DFT results

Within PBE+D3(BJ), GeSi$_{2}$C$_{2}$Sn [P3m1] (+1.2% (0001) biaxial strain) is found to have a computed energy band gap of 0.00 eV.
Within SevenNet-l3i5 (machine-learned potential), Co$_{6}$PtFe [P4/mmm] is found to have a C$_{44}$ of 130.6 GPa.
SnAlLa$_{6}$ [P4/mmm] was studied in r²SCAN, where its cell volume per atom equals 31.6 Å3/atom.
Within PBE+D3(BJ), Se$_{5}$Te [C2] (-3% (010) biaxial strain) is found to have an elastic strain energy of 11.70 meV/atom and a half-trace of the in-plane stress tensor (compression negative) of -2.497 GPa.